DFT results

| Crystal | System | Functional | Remark | Result |
|---|---|---|---|---|
| monoclinic ZrO2, space group P21/c, doped with calcium (3.12% of cation sites) and containing 1.56% compensating oxygen vacancies | epitaxially strained to the (111) plane of the polar phase at +1% biaxial strain, in its own lowest-energy orientation, single Zr31CaO63 SQS | r²SCAN+rVV10 | not checked against measurements | tr(ε^S)/3 (static, relative) 21.1; out-of-plane static dielectric constant (constant strain, long axis ~55° and twofold axis ~55° from the film normal, normal inside the obtuse angle) 22.6; mean high-frequency relative permittivity 4.99; lowest principal low-frequency permittivity at constant strain, electronic plus ionic 19.0; middle principal static relative permittivity at fixed strain 21.4; highest principal static relative permittivity at constant strain 22.9 |
| Ge-doped m-Hf0.25Zr0.75O2 (P21/c), 3.12 cat% Ge | σ = 0, single SQS configuration, Zr24Hf7GeO64 | HSE06 | - | tr(ε^S)/3 (static, relative) 18.9; lowest principal low-frequency permittivity at constant strain, electronic plus ionic 16.1; middle principal static relative permittivity at fixed strain 19.3; highest principal static relative permittivity at constant strain 21.2 |
| tetragonal (P42/nmc) ZrO2 co-doped with Y on 12.5% and Ge on 6.25% of the cation sites, with compensating vacancies on 3.12% of the O sites | σ = 0, single SQS configuration, Zr26Y4Ge2O62 | HSE06 | the same calculation in r2SCAN+rVV10 missed its lab check; the tetragonal cell is distorted, and is tetragonal only on average | tr(ε^S)/3 (static, relative) 32.6; lowest principal low-frequency permittivity at constant strain, electronic plus ionic 27.6; middle principal static relative permittivity at fixed strain 34.5; highest principal static relative permittivity at constant strain 35.7 |
| perovskite SrTiO3 with 4 Ca for Sr in 8 formula units | one quasi-random cell, (001) film clamped to the lattice of LaNiO3, space group Pm, pseudocubic axes a ≤ b, single domain at 0 K and fixed strain | r²SCAN+rVV10 with PBEsol's Born charges and ε∞ | this method missed its lab check; the perovskite cell's tilts and polarity may come from its cation order; for one orientation of the dopants; the cell is polar, so this may be a frozen ferroelectric's response; omits the quantum motion that keeps real SrTiO3 non-polar | isotropic average of the static dielectric tensor 101; static out-of-plane permittivity 55.1; static dielectric constant ε_0 in the a direction 101; static relative permittivity along the b axis 145; static permittivity ε_c 55.1 |
| monoclinic (P21/c) HfO2 with Al on 6.25% of the cation sites and compensating vacancies on 1.56% of the O sites, with the dopants filling adjacent cation planes in turn, normal to the polar phase's b axis | stress-free, Hf30Al2O63 cell | PBEsol | - | tr(ε^S)/3 (static, relative) 18.4; lowest principal low-frequency permittivity at constant strain, electronic plus ionic 16.3; middle principal static relative permittivity at fixed strain 18.9; highest principal static relative permittivity at constant strain 20.1 |
| tetragonal (P42/nmc) ZrO2 | clamped to the polar phase's (101) plane at -1% biaxial strain, in its own lowest orientation | r²SCAN+rVV10 | this method missed its lab check | tr(ε^S)/3 (static, relative) 42.7; static permittivity normal to the film at fixed strain, with its fourfold axis at about 45° to the film's normal 39.3; lowest principal low-frequency permittivity at constant strain, electronic plus ionic 18.1; middle principal static relative permittivity at fixed strain 52.1; highest principal static relative permittivity at constant strain 58.0 |
| Ti-doped m-HfO2 (P21/c), 12.5 cat% Ti | σ = 0, single SQS configuration, Hf28Ti4O64 | PBEsol | - | tr(ε^S)/3 (static, relative) 20.6; lowest principal low-frequency permittivity at constant strain, electronic plus ionic 16.1; middle principal static relative permittivity at fixed strain 21.6; highest principal static relative permittivity at constant strain 24.0 |
| La-substituted CaTiO3 perovskite (2 La replacing Ca, 1 Ca vacancy, 8-f.u. cell) | lowest arrangement found, stress-free, space group Pmm2, pseudocubic axes a ≤ b ≤ c, single domain at 0 K and fixed strain | r²SCAN+rVV10 with PBEsol's Born charges and ε∞ | this method missed its lab check; the perovskite cell's tilts and polarity may come from its cation order; the cell is polar, so this may be a frozen ferroelectric's response; r2SCAN+rVV10 overestimates undoped CaTiO3's permittivity | isotropic average of the static dielectric tensor 106; static dielectric constant ε_0 in the a direction 158; static relative permittivity along the b axis 109; static permittivity ε_c 50.1 |
| monoclinic ZrO2, space group P21/c, doped with cobalt (3.12% of cation sites) and containing 1.56% compensating oxygen vacancies | σ = 0, single SQS configuration, Zr31CoO63 | PBEsol | - | tr(ε^S)/3 (static, relative) 20.4; lowest principal low-frequency permittivity at constant strain, electronic plus ionic 16.9; middle principal static relative permittivity at fixed strain 21.4; highest principal static relative permittivity at constant strain 22.9 |
| polar orthorhombic HfO2 (space group 29) with a cation-site Ti fraction of 6.25% | (001) film, ε_xx = ε_yy = +1%, single SQS cell (Hf30Ti2O64) | r²SCAN | not checked against measurements | tr(ε^S)/3 (static, relative) 25.1; through-thickness static dielectric constant at fixed strain 26.2; mean high-frequency relative permittivity 4.81; static relative permittivity ε_r along the long axis a at constant strain 21.2; constant-strain static dielectric constant, b-axis component 28.0; static k value along the polar c axis at fixed strain 26.2 |
| t-phase (P42/nmc) ZrO2 with Si dopants on 6.25% of cation sites filling adjacent cation planes in turn, planes normal to c in the polar phase | fully relaxed Zr30Si2O64 supercell | LDA | the same calculation in r2SCAN+rVV10 missed its lab check | tr(ε^S)/3 (static, relative) 33.1; lowest principal low-frequency permittivity at constant strain, electronic plus ionic 28.8; middle principal static relative permittivity at fixed strain 31.6; highest principal static relative permittivity at constant strain 38.9 |
| (La, Ta)-codoped t-ZrO2 (P42/nmc) with dopants on 12.5% and 12.5% of cation sites, respectively | σ = 0, single SQS configuration, Zr24La4Ta4O64 | PBEsol | the same calculation in r2SCAN+rVV10 missed its lab check; the tetragonal cell is distorted, and is tetragonal only on average | tr(ε^S)/3 (static, relative) 42.9; lowest principal low-frequency permittivity at constant strain, electronic plus ionic 28.0; middle principal static relative permittivity at fixed strain 48.5; highest principal static relative permittivity at constant strain 52.3 |
| monoclinic HfO2, space group P21/c, doped with beryllium (3.12% of cation sites) and containing 1.56% compensating oxygen vacancies | epitaxially strained to the (001) plane of the polar phase at -2% biaxial strain, in its own lowest-energy orientation, single Hf31BeO63 SQS | PBEsol | not checked against measurements | tr(ε^S)/3 (static, relative) 17.2; out-of-plane static permittivity at fixed strain, long axis along the film normal and twofold axis in plane 14.8; mean high-frequency relative permittivity 4.91; lowest principal low-frequency permittivity at constant strain, electronic plus ionic 14.5; middle principal static relative permittivity at fixed strain 18.3; highest principal static relative permittivity at constant strain 18.8 |
| monoclinic (P21/c) ZrO2 with Ga on 6.25% of the cation sites and compensating vacancies on 1.56% of the O sites | clamped to the polar phase's (111) plane at +2% biaxial strain, in its own lowest orientation, one quasi-random Zr30Ga2O63 cell | r²SCAN+rVV10 | not checked against measurements; functionals disagree widely | tr(ε^S)/3 (static, relative) 35.1; out-of-plane static dielectric constant (constant strain, long axis ~55° and twofold axis ~55° from the film normal, normal inside the obtuse angle) 40.9; lowest principal low-frequency permittivity at constant strain, electronic plus ionic 21.5; middle principal static relative permittivity at fixed strain 22.6; highest principal static relative permittivity at constant strain 61.2 |
| monoclinic (P21/c) ZrO2 with La on 6.25% of the cation sites and Mo on 3.12% of the cation sites | stress-free, one quasi-random Zr29La2MoO64 cell | HSE06 | - | tr(ε^S)/3 (static, relative) 21.7; lowest principal low-frequency permittivity at constant strain, electronic plus ionic 17.8; middle principal static relative permittivity at fixed strain 22.4; highest principal static relative permittivity at constant strain 24.9 |
| ZrO2:La,Nb (3.12 and 3.12 cat%, respectively) in the monoclinic P21/c phase | σ = 0, single SQS configuration, Zr30LaNbO64 | LDA | - | tr(ε^S)/3 (static, relative) 20.3; lowest principal low-frequency permittivity at constant strain, electronic plus ionic 16.4; middle principal static relative permittivity at fixed strain 21.2; highest principal static relative permittivity at constant strain 23.2 |
| rutile cell of 8 TiO2 formula units in which 1 Pb and 2 Ta occupy Ti sites | lowest-energy configuration found, relaxed at zero stress, space group Cm, ideal rutile axes a ≤ b, single domain, clamped, 0 K | PBEsol | the same calculation in r2SCAN+rVV10 missed its lab check; the cell is polar, so this may be a frozen ferroelectric's response; undoped rutile TiO2 comes out much too soft | isotropic average of the static dielectric tensor 33.0; static dielectric constant ε_0 in the a direction 29.6; static relative permittivity along the b axis 29.6; static permittivity ε_c 39.7 |
| anatase TiO2 with 1 Dy for Ti and 1 F for O in 8 formula units | lowest arrangement found, stress-free, space group Cm, the ideal anatase cell's axes a ≤ b, single domain at 0 K and fixed strain | PBEsol | the same calculation in r2SCAN+rVV10 missed its lab check; the anatase cell is probably only metastable; a very soft mode makes the permittivity uncertain along one axis; functionals disagree over twofold along one direction; the cell is polar, so this may be a frozen ferroelectric's response | isotropic average of the static dielectric tensor 120; static dielectric constant ε_0 in the a direction 45.2; static relative permittivity along the b axis 290; static permittivity ε_c 24.9 |
| perovskite (CaTiO3)_8 containing 4 substitutional Sn at Ti positions | one SQS supercell relaxed to zero stress, P1 symmetry, a_pc ≤ b_pc ≤ c_pc, monodomain, fixed-strain response at T = 0 K | LDA | the same calculation in r2SCAN+rVV10 missed its lab check; the cell is polar, so this may be a frozen ferroelectric's response; r2SCAN+rVV10 overestimates undoped CaTiO3's permittivity | isotropic average of the static dielectric tensor 40.5; static dielectric constant ε_0 in the a direction 57.9; static relative permittivity along the b axis 30.4; static permittivity ε_c 33.3 |
| monoclinic (P21/c) HfO2 with Er on 6.25% of the cation sites and compensating vacancies on 1.56% of the O sites | clamped to the polar phase's (001) plane at +2% biaxial strain, in its own lowest orientation, one quasi-random Hf30Er2O63 cell | LDA | not checked against measurements | tr(ε^S)/3 (static, relative) 17.0; clamped out-of-plane static permittivity, with the long and twofold axes both in the film plane 19.3; mean high-frequency relative permittivity 4.89; lowest principal low-frequency permittivity at constant strain, electronic plus ionic 14.6; middle principal static relative permittivity at fixed strain 17.2; highest principal static relative permittivity at constant strain 19.3 |
| polar orthorhombic (Pca21) HfO2 with V on 3.12% of the cation sites and N on 1.56% of the anion sites | stress-free, one quasi-random Hf31VO63N cell | HSE06 | - | tr(ε^S)/3 (static, relative) 21.6; static relative permittivity ε_r along the long axis a at constant strain 19.0; constant-strain static dielectric constant, b-axis component 23.2; static k value along the polar c axis at fixed strain 22.8 |
| Fe-doped, O-deficient tetragonal HfO2 (P42/nmc) with Fe on 6.25% of cation sites and compensating vacancies on 1.56% of O sites | σ = 0, single SQS configuration, Hf30Fe2O63 | r²SCAN+rVV10 | this method missed its lab check; the tetragonal cell is distorted, and is tetragonal only on average | tr(ε^S)/3 (static, relative) 30.9; lowest principal low-frequency permittivity at constant strain, electronic plus ionic 19.6; middle principal static relative permittivity at fixed strain 29.6; highest principal static relative permittivity at constant strain 43.4 |
| ZrO2 in the polar orthorhombic Pca2_1 structure doped with Sn at 6.25% of cation sites and containing uncompensated O vacancies at 3.12% of O sites | σ = 0, single SQS configuration, Zr30Sn2O62 | r²SCAN | not checked against measurements | tr(ε^S)/3 (static, relative) 26.8; mean high-frequency relative permittivity 5.20; static relative permittivity ε_r along the long axis a at constant strain 22.7; constant-strain static dielectric constant, b-axis component 28.3; static k value along the polar c axis at fixed strain 29.3 |
| cation-anion co-doped m-ZrO2 (P21/c), Nb on 6.25% of cation sites, N on 3.12% of anion sites | σ = 0, single SQS configuration, Zr30Nb2O62N2 | PBEsol | - | tr(ε^S)/3 (static, relative) 21.6; lowest principal low-frequency permittivity at constant strain, electronic plus ionic 17.2; middle principal static relative permittivity at fixed strain 23.1; highest principal static relative permittivity at constant strain 24.5 |